With transition-state theory on r2SCAN+rVV10, we obtain for Mo(CO)6 adsorbed on a full inhibitor layer of thiophene (bound by thiophene → C4H3S* + ½ H2; 3.9 per nm²), less one molecule per cell, on bare TiN(100) surface (in-plane cell area 1.78 nm², pressure of the gas 10 Pa) (remark: not checked against measurements; with estimated vibrations) a log10 of the equilibrium fractional coverage by the intact molecule, ignoring reactions (250 °C) of -4.0.
With r2SCAN+rVV10, we obtain for the reaction N-H* + Mn(iPr-amd)2 → N-Mn(iPr-amd)* + HiPr-amd (Mn(iPr-amd)2 = bis(N,N'-diisopropylacetamidinato)manganese) on non-crystalline Si₃N₄ with 4.3 surface NH₂ and 4.3 surface NH per square nanometer (surface cell area 2.33 nm²) (remark: one patch of a glass that a learned potential made; the slab has a lower form) a H-N distance at the transition state (a bond that the reaction forms) of 1.36 Å, a Mn-N distance at the transition state (a bond that the reaction forms) of 2.14 Å, a N-H distance at the transition state (a bond that the reaction breaks) of 1.24 Å, a Mn-N distance at the transition state (a bond that the reaction breaks, shorter of two) of 2.12 Å, a Mn-N distance at the transition state (a bond that the reaction breaks, longer of two) of 3.15 Å and a lower bound on the transition state's imaginary frequency of 818 cm-1.
With r2SCAN+rVV10, we obtain for the reaction O-H* + Hf(NMe2)4 → O-Hf(NMe2)3* + HNMe2 (Hf(NMe2)4 = tetrakis(dimethylamido)hafnium) at a full inhibitor layer of (dimethylamino)dimethyl(3,3,3-trifluoropropyl)silane (bound by SiMe2(C2H4CF3)(NMe2) + H* → SiC5H10F3* + C2H7N; 1.7 per nm²) on amorphous HfO₂ with 6.7×10¹⁴ OH/cm² (surface cell area 1.19 nm²) (remark: not checked against measurements; a surface atom is drawn up, over an unknown barrier; one patch of a glass that a learned potential made) a reaction energy (from the separated reactants to the adsorbed products) of -0.73 eV and a reaction energy (from the separated reactants to the separated products) of -0.28 eV.
With optB88-vdW//r2SCAN+rVV10, we obtain for the reaction [CH3O3S]* + Hf(NMe2)4 → NMe2* + [CH3O3S]Hf(NMe2)3* (Hf(NMe2)4 = tetrakis(dimethylamido)hafnium) at a full inhibitor layer of methanesulfonic acid (bound by MeSO3H → CH3SO3* + ½ H2; 5.4 per nm²) on bare Cu(111) surface (surface cell area 1.48 nm²) (remark: not checked against measurements; a lower path may exist; an inhibitor lifts off the surface, over an unknown barrier; from a constrained structure, not a true saddle; includes a rearrangement of the surface; other bonds change too; the reference layer relaxed to a lower form; the top may be a constrained point on the way into the layer) a transition-state energy (relative to the separated reactants) of -0.16 eV.
Calculations on the reaction F* + Hf(MeCp)2Me(OMe) → Me* + Hf(MeCp)2F(OMe) (Hf(MeCp)2Me(OMe) = methoxo(methyl)bis(methylcyclopentadienyl)hafnium) on a-SiO₂ (F coverage: 4.1 nm⁻²) (surface cell area 1.45 nm²) with r2SCAN+rVV10 (remark: one patch of a glass that a learned potential made; the slab has a lower form) yield a length of the new C-Si bond in the product of 1.83 Å.
With transition-state theory on optB88-vdW//r2SCAN+rVV10, we obtain for the reaction C2H5S* → C2H5* + S* at a full inhibitor layer of ethanethiol (bound by EtSH → C2H5S* + ½ H2; 5.9 per nm²) on bare Mo(110) surface (surface cell area 1.54 nm²) (remark: r2SCAN+rVV10 missed its lab check on layers' densities and losses; the loss may only thin the layer; the product can fall back, so it assumes a further step that takes 1 s; the products may lie far above their lowest places; with estimated vibrations) a log10 of the net rate per site in s⁻¹, ignoring competing reactions (150 °C) of -1.8, a log10 of the net rate per site in s⁻¹, ignoring competing reactions (250 °C) of -1.5, a log10 of the net rate per site in s⁻¹, ignoring competing reactions (350 °C) of -1.3 and a log10 of the net rate per site in s⁻¹, ignoring competing reactions (450 °C) of -1.1.
With rev-vdW-DF2//r2SCAN+rVV10, we obtain for the reaction HfCl4 → HfCl3* + Cl* at a full inhibitor layer of aniline (bound by aniline → C6H6N* + ½ H2; 4.0 per nm²) on (0001)-oriented Ru with a (2×2) superstructure of hcp-bound O (one O per four surface Ru atoms) (surface cell area 1.76 nm²) (remark: not checked against measurements; an inhibitor lifts off the surface, over an unknown barrier; includes a rearrangement of the surface; the inhibitors move aside, over an unknown barrier; the top may be a constrained point on the way into the layer) a transition-state energy (relative to the separated reactants) of 0.67 eV and a shift of the transition-state energy by the inhibitor (inhibited less uninhibited surface, each at its best site) of 2.57 eV.
With transition-state theory on rev-vdW-DF2//r2SCAN+rVV10, we obtain for tris(acetylacetonato)ruthenium adsorbed on bare W(110) (1.48 nm² cell, gas at 10 Pa) (remark: this method missed its lab check on desorption; crowded by its periodic images; the adsorbed molecule has a nearly broken bond) a log10 of the equilibrium fractional coverage by the intact molecule, ignoring reactions (250 °C) of 0.0.